gaseous CoOF (name: fluorooxocobalt) was studied in ωB97X-D3(BJ), where its zero-point energy equals 0.112 eV.

A Ga atom (bonded to 4 O at 1.81 to 1.90 Å) in amorphous InGaZnO_x (In/Ga/Zn molar ratio 1/1/2) (defect-free, quenched sample 6) was studied in HSE06 on r2SCAN geometries (remark: such values missed their lab check; a learned potential made the glass), where its quadrupole coupling C_Q of ⁷¹Ga equals -13.4 MHz.

Within r2SCAN meta-GGA, a periodically ordered alloy containing 1 Sc_Ga per 2 Ga lattice sites in GaN (gallium nitride) [P63mc, hexagonal] (wurtzite structure, neutral GaScN2 cell of symmetry P3m1, Sc fills whole (0001) planes, in tension along [0001], other stresses relaxed) is found to have a true tensile stress (at 15% tensile strain) of 25.7 GPa, a true tensile stress (at 17.5% tensile strain) of 27.5 GPa, a true tensile stress (at 18.9% tensile strain) of 27.7 GPa, a true tensile stress (at 20% tensile strain) of 27.6 GPa, a true tensile stress (at 21.2% tensile strain) of 27.0 GPa and a true tensile stress (at 22.5% tensile strain) of 26.0 GPa.

Tc on Ga's site in InGaZnO4 [P2/m] (Ga and Zn ordered in rows, charge +3, spin 1/2, about Cs symmetry, nucleus: Ga with 4 O at 1.84 to 1.91 Å, 3.3 Å from the atom with the most spin) was studied in HSE06 hybrid DFT (remark: the isotropic part lacks core polarization), where its principal ⁶⁹Ga hyperfine value (smallest in size) equals 26.8 MHz, its principal ⁶⁹Ga hyperfine value (middle in size) equals 27.4 MHz and its principal ⁶⁹Ga hyperfine value (largest in size) equals 34.5 MHz.

Within HSE06 hybrid DFT, the B_C defect in beta-silicon carbide (remark: a lower state may be missing; not checked against measurements) is found to have a zero phonon line (electron capture at charge 0) of 1.54 eV, a relaxation energy (electron capture at charge 0) of 0.39 eV, a mean phonon energy (electron capture at charge 0) of 88 meV, a lower bound on the Huang Rhys factor (electron capture at charge 0) of 4.4, a classical barrier to nonradiative capture (electron capture at charge 0) of 0.85 eV and an emission peak if radiative (electron capture at charge 0) of 1.15 eV.

Within r2SCAN+rVV10, tricarbonyl(trimethylenemethane)ruthenium adsorbed on a full inhibitor layer of benzotriazole (bound by benzotriazole + OH* → C6H4N3* + H2O; 2.1 per nm²), less one molecule per cell, on amorphous SiO2 with 4.1 OH per nm² (1.45 nm² cell) (remark: one patch of a glass that a learned potential made; the reference layer relaxed to a lower form; the slab has a lower form) is found to have a shortest distance from the molecule's H to the surface's Si of 2.93 Å, a height of the precursor's Ru above the undisturbed layer's top heavy atom of 0.3 Å and a net Bader charge of the adsorbed molecule of 0.00 e.

Within scalar-relativistic CCSD(T), a single gas-phase pair of neutral Ca and Zr atoms (lowest electronic state found, spin-unrestricted) (remark: less sure, as one determinant describes the pair poorly; unlike r2SCAN's) is found to have a net number of unpaired spins (2.2 Å apart) of 0.00.

Mo(HF)NF3 adsorbed on Mo/N-terminated β-Mo2N(001) was studied in r2SCAN+rVV10//rev-vdW-DF2 (remark: the same calculation in rev-vdW-DF2 missed its lab check; some starts fell apart, so it may be short-lived), where its formation energy (against Mo(s), HF(g), NH3(g) and H2(g)) equals -5.27 eV.

Pmmn Cu3Al(100) with one adsorbed H atom per cell (92 Å² surface cell, with the a axis shorter than b) was studied in PBEsol + Boltzmann transport (remark: the same calculation in r2SCAN missed its lab check on pure metals), where its diffuseness 1 - p of electron scattering (share of drift momentum lost, 0 if specular) equals 0.233, its added resistivity times thickness per surface of a thick film (averaged over current directions) equals 3.76 μΩ cm nm, its added resistivity times thickness per surface of a thick film (current along [001]) equals 3.33 μΩ cm nm, its added resistivity times thickness per surface of a thick film (current along [010]) equals 4.20 μΩ cm nm, its diffuse-scattering cross-section per defect equals 12.3 Å² and its rise in resistivity times thickness over the clean surface's, scaled to one defect per nm² equals 1.98 μΩ cm nm.

Within PBEsol on rescaled r2SCAN geometries, a suspended (110)-oriented film, 0.38 nm in thickness, of cubic NiSi2 (nickel disilicide) [Fm-3m, cubic] (2 atomic layers, 300 K, current along [1-10]) (remark: not checked against measurements) is found to have a ballistic conductance per width (Fermi level shifted by -0.2 eV) of 1.90 G₀/nm, a ballistic conductance per width (Fermi level shifted by -0.1 eV) of 1.92 G₀/nm, a ballistic conductance per width (Fermi level shifted by +0.1 eV) of 3.15 G₀/nm and a ballistic conductance per width (Fermi level shifted by +0.2 eV) of 3.76 G₀/nm.

The reaction Zn (adatom) + Ga (top layer) → Zn (top layer) + Ga (adatom) (an adatom's exchange into the top layer) on GaN(11-20) clean surface (1.14 nm² cell) was studied in transition-state theory on rev-vdW-DF2//r2SCAN+rVV10 (remark: not checked against measurements), where its log10 of the rate constant of crossing the barrier in s⁻¹ (700 °C) equals 4.0, its log10 of the rate constant of crossing the barrier in s⁻¹ (900 °C) equals 5.6 and its log10 of the rate constant of crossing the barrier in s⁻¹ (1100 °C) equals 6.7.

Within transition-state theory on r2SCAN+rVV10, the reaction CoCp2 → C10H9Co* + H* (by C-H scission; CoCp2 = bis(cyclopentadienyl)cobalt) at a full inhibitor layer of aniline (bound by aniline → C6H6N* + ½ H2; 2.0 per nm²) on bare cobalt(0001) (1.47 nm² cell, gas at 10 Pa) (remark: not checked against measurements; an unconfirmed saddle; its electronic state is in doubt; the inhibitors move aside, over an unknown barrier; with estimated vibrations) is found to have a log10 of the reverse rate constant in s⁻¹ (250 °C) of -1.2.

the aqueous half-reaction [VOF4(OH)]²⁻ + H⁺ + e⁻ ⇌ [VOF4(H2O)]²⁻ was studied in PBE0-D3(BJ)/SMD//B3LYP-D4 with 12 explicit outer waters (remark: the method's mean absolute error on like measurements is 0.19 V), where its standard reduction potential vs SHE equals 1.43 V.

Within rev-vdW-DF2, the band of the twist of CH2 bonded to C and S (mixed with the rock of CH3 bonded to C; the higher in wavenumber of 2 such; one mode per cell) at the reacting site after the step EtSH → SEt* + H* (EtSH dissociates at a bond to H) on bare Cu(111) (0.9 nm² cell) (remark: such values missed their lab check in r2SCAN+rVV10; the product may have lower forms) is found to have a harmonic wavenumber of 1204 cm-1.

The reaction GeH2(g) → GeH2* (addition to dangling bonds; the Ge atom bridges the two sites) at neighbouring atoms of two dimers in one row (bare Ge and bare Ge) on bare Si(001)-2×1 surface (2.36 nm² cell) was studied in rev-vdW-DF2//r2SCAN+rVV10 (remark: not checked against measurements; a state with two lone dangling bonds may have a lower, spin-polarized form), where its reaction energy (from the separated reactants to the product) equals -2.09 eV.

wurtzite AlN with Ca on 4.17% of the cation sites and Ta on 2.08% of the cation sites (stress-free, one quasi-random Al45Ca2TaN48 cell, single domain) was studied in DFT (PBEsol) (remark: not checked against measurements), where its piezoelectric constant e33 equals 1.68 C/m², its piezoelectric constant e31 equals -0.64 C/m², its piezoelectric constant e15 equals -0.35 C/m² and its piezoelectric constant e31,f of a clamped film equals -1.25 C/m².

Within r2SCAN meta-GGA, the Li_Hf defect in monoclinic hafnia (net spin 1 μB at charge 0 and 0 μB at charge -1) (remark: the host also self-traps holes; from an extrapolated curve; such barriers missed their lab check, and real ones can be far lower) is found to have a classical capture barrier from the configuration-coordinate curves (hole capture at charge -1) of 0.03 eV and a Marcus capture barrier (hole capture at charge -1) of 0.05 eV.

polar orthorhombic (Pca21) Hf0.5Zr0.5O2 with Gd on 6.25% of the cation sites and compensating vacancies on 1.56% of the O sites ((111) film at -2% biaxial strain, one quasi-random Hf15Zr15Gd2O63 cell, single domain, axis 1 the long one and 3 along the polarization as counted from fluorite) was studied in DFT (PBEsol) (remark: not checked against measurements), where its elastic constant C11 equals 393 GPa, its elastic constant C22 equals 381 GPa, its elastic constant C33 equals 371 GPa, its elastic constant C23 equals 134 GPa, its elastic constant C13 equals 138 GPa and its elastic constant C12 equals 171 GPa.

Si3Ge (P-4m2) doped with boron to 7.5×10²⁰ cm⁻³ (2.08% of the silicon sites) (ordered alloy, periodic array of neutral dopants, site beside 4 Si, at the undoped r2SCAN lattice, site symmetry -42m) was studied in r2SCAN meta-GGA (remark: not checked against measurements; another form is close in energy, and other methods may prefer it), where its mean nearest-neighbor distance of B equals 2.093 Å, its displacement of B from the lattice site equals 0.00 Å, its mean nearest-neighbor distance of the replaced atom in the undoped host equals 2.362 Å, its mean linear lattice strain if the cell were freed equals -0.461 %, its lattice strain along c if the cell were freed equals -0.406 % and its lattice strain perpendicular to c if the cell were freed equals -0.488 %.

Within B2GP-PLYP-D3(BJ)//ωB97X-D3(BJ), the gas-phase dissociative attachment of an electron to Nb(SH)4 (ionic fragment: rearranged Nb(SH)3⁻, neutral fragment: SH) (remark: not checked against measurements) is found to have a thermochemical threshold energy at 0 K of 0.33 eV.

the conversion of adsorbed CHCHCHCHC and adsorbed oxygen into adsorbed CCHCHCHC and adsorbed OH on Rh(111) was studied in optB88-vdW//rev-vdW-DF2 (remark: the same calculation in rev-vdW-DF2 missed its lab check), where its activation barrier from the separately adsorbed reactants equals 1.42 eV.

the electron-impact fragmentation of Hf(O)H gas into the cation HfH⁺ and the atomic anion O⁻ was studied in ωB97M-V//ωB97X-D3(BJ) (remark: not checked against measurements; spin-contaminated), where its thermochemical threshold energy at 0 K equals 12.91 eV.

Within HSE06 hybrid DFT, C on O's site in wurtzite ZnO [P63mc] (charge 0, spin 1, about C1 symmetry, nucleus: Zn with 3 O at 1.96 to 1.98 Å and 1 C at 2.05 Å, 2.05 Å from the atom with the most spin) is found to have a quadrupole coupling eQVzz/h of ⁶⁷Zn of -9.30 MHz, a field-gradient asymmetry η of 0.38, a net spin on the atom (in its Voronoi cell) of 0.095 electrons, a net s spin on the atom (in its PAW sphere) of 0.013 electrons, a net p spin on the atom (in its PAW sphere) of 0.035 electrons and a net d spin on the atom (in its PAW sphere) of 0.037 electrons.

polar orthorhombic (Pca21) Hf0.5Zr0.5O2 with Si on 3.12% of the cation sites and uncompensated vacancies on 1.56% of the O sites (stress-free, one quasi-random Zr16Hf15SiO63 cell, single domain, axis 1 the long one and 3 along the polarization as counted from fluorite) was studied in r2SCAN+rVV10 (remark: not checked against measurements), where its piezoelectric constant e33 equals -1.25 C/m², its piezoelectric constant e31 equals -1.51 C/m², its piezoelectric constant e32 equals -1.60 C/m², its piezoelectric constant e15 equals -0.21 C/m² and its piezoelectric constant e24 equals 0.68 C/m².

Within transition-state theory on r2SCAN+rVV10, one triplet O2 molecule in organosilica glass (SiCOH) with equimolar CH3 and Si (model composition Si22C22O33H66) (remark: not checked against measurements; the glass is a bond-switching model; the search can miss sites where the gas takes an electron or reacts; uncertain by an order of magnitude or more; a real film may be far more permeable; in some cells a lower path may be missing, or what the saddle joins is unconfirmed, or the barrier is only a lower bound for its path, or the top is approximate, as no saddle converged, or the gas only turns or shifts at the saddle, or one of the path's saddles is unconfirmed, so the barrier may be too low) is found to have a log10 of the permeability in mol/(m s Pa) (dilute gas, 25 °C, median over 5 cells) of -16.2, a log10 of the permeability in mol/(m s Pa) (dilute gas, 200 °C, median over 5 cells) of -15.5 and a log10 of the permeability in mol/(m s Pa) (dilute gas, 400 °C, median over 5 cells) of -15.1.

HF2⁻ attack in water that cleaves the Ge–O bond of Ge(OH)3-OSi(OH)3 (a molecular model of SiGe oxide) (3 further explicit waters, etchant at 1 mol/L, associative path) was studied in ωB97M-V/C-PCM//B3LYP-D4 (remark: this method missed its lab check; the change with temperature is unreliable), where its log10 of the Eyring rate per bond in s⁻¹ (80 °C, 1 mol/L of etchant) equals 8.5.

Within r2SCAN meta-GGA, an In atom (with a share of the trapped electrons; neighbours O at 2.16, 2.16, 2.21, 2.29 and 2.29 Å; nearest metal In at 2.96 Å; 1.89 Å from the defect) at an O vacancy (charge 0; the missing O was bonded to 2 In and 1 Ga; nearest metals In at 1.7 Å, In at 1.9 Å, Ga at 2.3 Å, In at 3.3 Å and In at 3.7 Å) in amorphous In-Ga-Zn oxide (In:Ga:Zn = 3:1:2) (remark: a learned potential made the glass; it may ionize in a larger cell) is found to have a gain of s electrons in the atom's sphere (relative to the same atom without the defect) of 0.07.

Within HSE06+rVV10 on r2SCAN+rVV10 geometries, Ag (single atom) / free-standing pristine 1L GaSe (where it lands, in a periodic sheet of 64 atoms) is found to have a highest filled level relative to the vacuum (on the atom's side) of -4.22 eV and a lowest empty level relative to the vacuum (on the atom's side) of -3.61 eV.

the reaction SiN(CH3)2* + H* → HN(CH3)2* + Si* on Ru/Si-terminated CsCl-type RuSi(110) was studied in RPBE//rev-vdW-DF2 (remark: the saddle is only one stage's, and another may be higher; DFT didn't follow the whole path), where its activation barrier from the separately adsorbed reactants equals 1.82 eV.

the gas-phase reaction SiCpCl3 → SiCl3 + Cp was studied in ωB97M-V//PBE0-D3(BJ) (remark: not checked against measurements), where its bond dissociation enthalpy at 298 K equals 320.4 kJ/mol, its Gibbs energy of reaction at 298 K and 1 bar equals 262 kJ/mol, its Gibbs energy of reaction at 500 K and 1 bar equals 222 kJ/mol and its Gibbs energy of reaction at 700 K and 1 bar equals 182 kJ/mol.

The reaction Sn(Me2amd)* + 3 F* → Sn vacancy + SnF3(Me2amd)(g) (Me2amd = N,N'-dimethylacetamidinate) at a top Sn atom (originally bonded to 6 F) on SnF4(001) facet (1.65 nm² cell) was studied in HSE06-D3(BJ)//r2SCAN+rVV10 (remark: not checked against measurements), where its desorption energy of the etch product equals 4.14 eV.

Within ωB97X-D3(BJ), gaseous FeCpEt(CO) (name: carbonyl(cyclopentadienyl)(ethyl)iron) (remark: a ground state's spin is unsure) is found to have a shortest Fe-C distance (center to ligand) of 1.769 Å, a longest Fe-C distance (center to ligand) of 2.094 Å, a C-Fe-C angle of 92 degrees, a smallest C-Fe-Cp angle of 127 degrees and a largest C-Fe-Cp angle of 129 degrees.